formula & case & functional & remark & reaction energy of the ligand's uptake [eV] \\
\hline
anatase TiO2(101) after fluorination to 10.3 F nm⁻² & reaction Ti* + F* + HCl(g) → TiCl* + HF(g) at a top Ti atom (originally bonded to 4 O and 2 F), surface area of 1.16 nm² per cell & r2SCAN+rVV10 & not checked against measurements & 0.21 \\
fluorinated β-phase Ga2O3(010) with 11.6 F per square nanometre & reaction Ga* + CO(g) → Ga(CO)* at a top Ga atom (originally bonded to 3 F and 2 O), surface area of 1.37 nm² per cell & r2SCAN+rVV10 & not checked against measurements; the surface is metastable, as it has a lower form & -0.84 \\
fluorinated (10-10) facet of wurtzite-phase ZnO carrying 11.9 F per square nanometre & reaction Zn(HCOO)* + F* + HCOOH(g) → Zn(HCOO)2* + HF(g) at a top Zn atom (originally bonded to 4 F and 1 O), surface area of 1.34 nm² per cell & ωB97M-V//r2SCAN+rVV10 & not checked against measurements; the surface is metastable, as it has a lower form & -0.60 \\
HfF4(100) with one added HfF4 unit & reaction Hf(acac)2* + F* + Sn(acac)2(g) → Hf(acac)3* + SnF(acac)(g) at the added Hf atom (originally bonded to 6 F), 1.52 nm² cell & rev-vdW-DF2//r2SCAN+rVV10 & not checked against measurements; a state may be metastable; crowded by its periodic images & -0.35 \\
α-AlF3(01-12) at its fivefold site & reaction Al* + F* + Ga(NMe2)3(g) → Al(NMe2)* + GaF(NMe2)2(g) at a top Al atom (originally bonded to 5 F), 1.92 nm² cell & HSE06-D3(BJ)//r2SCAN+rVV10 & not checked against measurements; a state may be metastable & 0.54 \\
amorphous form of HfF4 & reaction Hf* + F* + SiI4(g) → HfI* + SiFI3(g) at a top Hf atom (originally bonded to 6 F), surface area of 1.39 nm² per cell & HSE06-D3(BJ)//r2SCAN+rVV10 & not checked against measurements; one site of one small amorphous model & -0.23 \\
GaF3(01-12) (5-fold-coordinated site) & reaction Ga* + F* + Sn(acac)2(g) → Ga(acac)* + SnF(acac)(g) at a top Ga atom (originally bonded to 5 F), surface area of 2.01 nm² per cell & rev-vdW-DF2//r2SCAN+rVV10 & not checked against measurements & -1.27 \\
fluorinated (111) facet of bixbyite In2O3 carrying 3.4 F per square nanometre & reaction In* + F* + HCl(g) → InCl* + HF(g) at a top In atom (originally bonded to 3 O and 3 F), surface area of 1.78 nm² per cell & r2SCAN+rVV10 & not checked against measurements & -0.39 \\
fluorinated monoclinic ZrO2(-111), with 18.0 F per nm² & reaction ZrCl3* + F* + SiCl4(g) → ZrCl4* + SiFCl3(g) at a top Zr atom (originally bonded to already come out onto the surface, 6.4 Å from its site, and has 6 F), in a rebuilt form of the surface, 1.33 nm² cell & rev-vdW-DF2//r2SCAN+rVV10 & not checked against measurements; a state may be metastable; the surface has many rebuilt forms, and lower ones may exist; the surface is metastable, as it has a lower form & 0.03 \\
fluorinated α-Al2O3(0001), with 15.3 F per nm² & reaction Al* + F* + iPrOH(g) → Al(OiPr)* + HF(g) at a top Al atom (originally bonded to 3 O and 3 F), 1.37 nm² cell & rev-vdW-DF2//r2SCAN+rVV10 & not checked against measurements & 0.25 \\
Cl-covered monoclinic HfO2(-111), 9.2 Cl atoms/nm² & reaction Hf(acac)2* + Cl* + Hacac(g) → Hf(acac)3* + HCl(g) at a top Hf atom (originally bonded to 4 O and 3 Cl), surface area of 1.31 nm² per cell & RPBE//r2SCAN+rVV10 & not checked against measurements; a state may be metastable; crowded by its periodic images; includes the strain of a crowded layer; may include a rearrangement of the surface & -0.29 \\
(001) SnF4 & reaction SnCl* + F* + HCl(g) → SnCl2* + HF(g) at a top Sn atom (originally bonded to 6 F), surface area of 1.65 nm² per cell & HSE06-D3(BJ)//r2SCAN+rVV10 & not checked against measurements; a state may be metastable & 0.26 \\
β-ZrF4(100) & reaction Zr(dmae)* + F* + Hdmae(g) → Zr(dmae)2* + HF(g) (dmae = 2-dimethylaminoethoxide) at a top Zr atom (originally bonded to 6 F), 1.54 nm² cell & r2SCAN+rVV10 & not checked against measurements; a state may be metastable & 0.16 \\
LaCl3(10-10) & reaction La* + Cl* + CH3COOH(g) → La(CH3COO)* + HCl(g) at a top La atom (originally bonded to 8 Cl), 1.96 nm² cell & ωB97M-V//r2SCAN+rVV10 & not checked against measurements & -0.41 \\
ScF3(100) (5-fold-coordinated site) & reaction Sc* + F* + HCl(g) → ScCl* + HF(g) at a top Sc atom (originally bonded to 5 F), surface area of 1.62 nm² per cell & RPBE//r2SCAN+rVV10 & not checked against measurements & 0.32 \\